{"compound": "reaction Cu(P(CH3)3)(acac)(g) + 7/4 O2(g) → Cu(s) + CH3C(O)CHCO(g) + P(CH3)3(g) + CO2(g) + 3/2 H2O(g)", "system": "acac: acetylacetonate", "method": "rev-vdW-DF2", "remark": "this method missed its lab check, putting depositions too far uphill", "reaction energy (electronic) [eV]": -5.85, "free energy change of the reaction at 200 °C, 1 bar of each gas [eV]": -7.19, "free energy change of the reaction at 300 °C, 1 bar of each gas [eV]": -7.46, "free energy change of the reaction at 400 °C, 1 bar of each gas [eV]": -7.72}
{"compound": "amorphous GaZnO_x (Ga/Zn = 1/5)", "system": "O atom (bonded to 2 Ga and 2 Zn at 1.89 to 2.12 Å), defect-free, quenched sample 3", "method": "HSE06 on r²SCAN geometries", "remark": "such values missed their lab check; a learned potential made the glass; the sign means little, as η is near 1", "C_Q(¹⁷O) [MHz]": 2.30}
{"compound": "second transition state in the aqueous cleavage of the Sn-O bond of Sn(OH)3-OIn(OH)2(H2O) (a cluster model of an oxide of In, Ga, Zn or Sn, such as IGZO or ITO) by H3PO4", "system": "3 further explicit waters, etchant at 1 mol/L, a path on which the metal first binds the new group; at this point: H transfer", "method": "B3LYP-D4/C-PCM", "interatomic distance r(Sn-O) for the bond to the departing group [Å]": 2.354, "imaginary frequency magnitude [cm^-1]": 402}
{"compound": "PSG with a 1:8 P:Si atomic ratio (modeled as Si₃₂P₄O₇₄)", "system": "reaction P-O + H2S → P-SH + H-O of one molecule with one P-O bond, at one 1.59 Å bond picked for a low transition state and for a low product, with the attacked P bonded to 4 O, and the leaving O to 1 P and 1 Si at an angle of 136° to the bond", "method": "r²SCAN+rVV10", "remark": "this method missed its lab check on reaction energies; the glass is a bond-switching model", "G(products) − G(reactants) at 25 °C with each gas at 1 bar [eV]": 0.45, "G(products) − G(reactants) at 400 °C with each gas at 1 bar [eV]": 1.05, "G(products) − G(reactants) at 900 °C with each gas at 1 bar [eV]": 1.80}
{"compound": "additional calcium atom in the amorphous Al₃O₃N matrix", "system": "charge +2, Fermi level at mid-gap, mean over cells' lowest sites", "method": "r²SCAN+rVV10 on r²SCAN geometries", "remark": "not checked against measurements; a learned potential made the glass; the glass settled further in some cells", "E_sol (ref. bulk Ca) [eV]": -2.01, "incorporation energy relative to an isolated Ca atom [eV]": -4.25}
{"compound": "α-cristobalite SiO₂(101) at 4.9 single silanols nm⁻² after addition of HF (2.5 nm⁻²)", "system": "one impact of a neutral 25 eV Ar atom, incident along the normal, on a line that passes 1.30 Å from O 1.1 Å below the top and 0.26 Å from Si 2.1 Å below the top, slab at 0 K, depths below the host's highest atom, negative above it", "method": "r²SCAN molecular dynamics", "remark": "one trajectory, not a mean", "E_kin of the slab at 200.7 fs [eV]": 5.41, "E_kin of the slab at 241.2 fs [eV]": 6.15}
{"compound": "the gas-phase oxygen transfer CuI + N2O → CuOI + N2", "method": "PBE0-D3(BJ)//ωB97X-D3(BJ)", "remark": "the same calculation in ωB97M-V missed its lab check on activation energies; spin-contaminated; a lower saddle may exist; a far lower saddle may exist", "enthalpy of activation at 298 K (singlet pathway, from separated reactants) [kJ mol⁻¹]": 115.6}
{"compound": "amorphous 3:1:1 indium-gallium-zinc oxide", "system": "In atom (bonded to 5 O and 1 H; to 5 O without the defect; 2.03 Å from the defect) at interstitial H (charge -1; as H on metal; nearest metals In at 1.8 Å, In at 2.0 Å, Ga at 3.2 Å, Zn at 3.3 Å and Ga at 3.5 Å)", "method": "LAK on r²SCAN geometries", "remark": "such values missed their lab check, which had only other elements; a learned potential made the glass; usually not the lowest form at this charge", "QCC C_Q for In-115 [MHz]": -107}
{"compound": "cubic Y2O3", "space_group": "Ia-3", "system": "Al on Y's site next to interstitial O, charge 0, on the Y site with 6 O at 2.25 to 2.33 Å, atom: O with 1 O at 1.49 Å, 1 Al at 1.92 Å and 2 Y at 2.46 to 2.61 Å, part of the defect", "method": "HSE06 ΔSCF on r²SCAN geometries", "remark": "such values missed their lab check", "ΔBE(O 1s) vs. defect-free bulk [eV]": 2.85}
{"compound": "SiH(NMe2)3 adsorbed on fluorinated bixbyite In2O3(111), with 3.4 bridging F per nm²", "system": "coverage 0.56 per nm², intact", "method": "r²SCAN+rVV10", "remark": "not checked against measurements; at best metastable, as a reacted form is lower in r2SCAN+rVV10; a bond of the surface opens", "adsorption energy (negative if bound) [eV]": -1.90}
{"compound": "Ru (ruthenium metal)", "space_group": "P6₃/mmc, #194", "system": "Br atom adsorption on the (0001) surface, unreconstructed, with the B step (close-packed, with a triangular microfacet), on the vicinal (01-19) surface with terraces 10.5 Å wide on average, between A and B steps in turn, one Br per 8.1 Å of step, with Br in the terrace's middle, in an hcp hollow, bonded to 3 Ru of the terrace", "method": "RPBE on rescaled PBEsol geometries", "remark": "not checked against measurements", "energy relative to the most stable terrace site [eV]": 0.08}
{"compound": "rhombohedral perovskite lanthanum aluminum oxide", "system": "aluminum-site zinc, in its lowest form at each charge", "method": "HSE06", "remark": "rough, as the host's stress is far from linear; not checked against measurements", "charge-state -1 relaxation volume, Fermi level pinned to the valence band edge [Å3]": 9.7, "charge-state -1 relaxation volume, Fermi level pinned to the conduction band edge [Å3]": 11.2, "sensitivity of the defect formation energy to biaxial tensile strain in the (001) plane, charge state -1, electron chemical potential at the VBM [meV/%]": -205, "slope of defect formation energy vs. tensile strain, uniaxial stress along [100], charge -1, Fermi level at the valence band edge [meV/%]": -45}
{"compound": "hydrogenated amorphous silicon carbonitride (SiCN:H) with 21% H (modelled as Si46N32C26H28)", "system": "reaction Si-C + H2 → Si-H + H-C of one molecule with one Si-C bond, at one 1.96 Å bond picked as typical, with the attacked Si bonded to 3 N and 1 C, and the leaving C to 4 Si at angles of 111°, 122° and 127° to the bond, at the transition state", "method": "r²SCAN+rVV10", "remark": "the glass is a bond-switching model; other bonds change too", "imaginary vibrational frequency with the remaining glass atoms frozen [cm^-1]": 973, "d(Si–C) between the attacked and leaving atoms [Å]": 2.33, "distance between the attacked Si and the attacking H of the molecule [Å]": 1.67, "distance between the molecule's attacking and transferred hydrogen atoms [Å]": 1.08, "distance d(C–H) between the leaving and transferred atoms [Å]": 1.32}
{"compound": "initially bare anatase TiO2(001), after adsorbing 3.1 HF per nm²", "system": "1.28 nm² cell", "method": "HSE06//r²SCAN+rVV10", "remark": "a rebuilt layer, which a real surface needn't reach; the starting surface has a lower form", "vacuum-referenced VBM of the slab's upper half [eV]": -8.66, "lowest unoccupied eigenvalue of the upper half of the slab, aligned to the vacuum level [eV]": -4.79}
{"compound": "additional cobalt atom in the amorphous MgAl₂O₄ matrix", "system": "charge 0, mean over cells", "method": "r2SCAN", "remark": "a learned potential made the glass; charge or spin leaves the guest in some cells", "Bader charge of Co at the transition state of migration [e]": 0.35, "transition-state total magnetic moment for migration [μB]": 2, "d_min(Co–X), X = any atom, migration saddle point [Å]": 2.02, "E_strain of the glass (transition state of migration) [eV]": 1.94}
{"compound": "reaction CH₃C(O)OOH + SiF₃(SbH₂) → CH₃COOH + SiF₃(OSbH₂) in aqueous solution", "system": "undissociated molecules at 1 mol/L in pure water, no explicit solvent", "method": "ωB97M-V/SMD//B3LYP-D4", "remark": "checked against only a few measurements", "Gibbs free energy change for the reaction at 25 °C [kJ mol⁻¹]": -436.1, "ΔrE (electronic) [kJ mol⁻¹]": -442.7}
{"compound": "C-substituted BAs (F-43m, B-site dopant fraction 6.25%, dopant concentration 2.3×10²¹ cm⁻³)", "system": "periodic array of neutral dopants, at the undoped r2SCAN lattice, no spin-orbit coupling", "method": "TASK on r²SCAN geometries", "remark": "not checked against measurements", "Fermi energy measured from the bottom of the conduction band in the dopant-free host with as many added electrons and a uniform neutralizing background [eV]": 0.468}
{"compound": "amorphous In-Ga-Zn oxide (In:Ga:Zn = 2:3:1)", "system": "O atom (neighbours Ga at 1.83 Å (which has 4 O), Ga at 1.99 Å (5 O), In at 2.18 Å (6 O)), defect-free, quenched sample 7, 1 eV broadening, energy scale calibrated to ZnO's measured peak", "method": "r²SCAN with half a core hole", "remark": "not checked against measurements; a learned potential made the glass", "O K-edge absorption cross section at the 1st of 3 peaks [Mb]": 0.93, "oxygen K-edge photoabsorption cross section at peak 2 of 3 [Mb]": 1.07, "peak absorption cross section σ_peak at the oxygen K edge (3rd peak out of 3) [Mb]": 0.45}
{"compound": "Be-doped rock-salt ZnO (1 Be replacing Zn in 16 formula units)", "system": "stress-free, space group R3m", "method": "r²SCAN+rVV10", "remark": "not checked against measurements", "computed E_gap [eV]": 1.67}
{"compound": "non-polar orthorhombic (Pbcn) HfO2 with Sc on 3.12% of the cation sites and P on 3.12% of the cation sites", "system": "stress-free, one quasi-random Hf30ScPO64 cell", "method": "HSE06 on r²SCAN+rVV10 geometries", "remark": "not checked against measurements", "energy relative to the polar orthorhombic Pca2_1 phase [meV per formula unit]": 0.2}
{"compound": "amorphous InZnO_x (In/Zn = 5/1)", "system": "O atom (bonded to 3 In and 1 Zn; 3.71 Å from the defect) at interstitial H (charge +1; as a hydroxyl; nearest metals In at 2.6 Å, In at 2.7 Å, In at 2.8 Å, In at 2.9 Å and In at 3.1 Å)", "method": "LAK on r²SCAN geometries", "remark": "such values missed their lab check; a learned potential made the glass", "C_Q(¹⁷O) [MHz]": 2.93}
{"compound": "corundum (aluminium oxide)", "system": "zinc–carbon defect pair (Zn_Al–C_Al), charge +1, spin 1/2, about C1 symmetry, nucleus: O with 2 Al at 1.83 to 1.91 Å and 1 Zn at 1.94 Å, with the most spin", "method": "HSE06", "¹⁷O principal hyperfine coupling constant (smallest in magnitude) [MHz]": 71.0, "intermediate-magnitude principal value of the ¹⁷O hyperfine tensor [MHz]": 71.9, "largest-magnitude principal value of the ¹⁷O hyperfine tensor [MHz]": -297, "core-polarization contribution to the ¹⁷O isotropic hyperfine coupling constant [MHz]": 103}
{"compound": "adsorbate-free Al(111)", "system": "band of the Ru-C stretch of CH2 bonded to C and Ru (mixed with the skeletal bend at C bonded to three C and Ru; the lower in wavenumber of 2 such; one mode per cell) at the reacting site after the step Ru(dmbd)(CO)3 → Ru(dmbd)(CO)2* + CO* (dmbd = 2,3-dimethylbutadiene), 1.1 nm² cell", "method": "rev-vdW-DF2", "remark": "the product may have lower forms", "average interatomic distance in the bonds that stretch [Å]": 2.272}
{"compound": "bare wurtzite ZnO(10-10)", "system": "recoil ejection of Zn from the surface, kick 25° from the outward normal at a random open azimuth to the Zn atom, which has 3 Zn-O bonds to the surface and lies 0.34 Å below the highest atom, 1.34 nm² cell at 0 K, one trajectory after a recoil of 9.671 eV", "method": "r²SCAN molecular dynamics", "normal component of the Zn kinetic energy after 11.55 fs [eV]": 7.31, "normal component of the Zn kinetic energy after 22.68 fs [eV]": 5.74, "normal component of the Zn kinetic energy after 35.76 fs [eV]": 3.81, "normal component of the Zn kinetic energy after 51.78 fs [eV]": 2.49, "normal component of the Zn kinetic energy after 72.76 fs [eV]": 1.36, "normal component of the Zn kinetic energy after 102.76 fs [eV]": 0.71}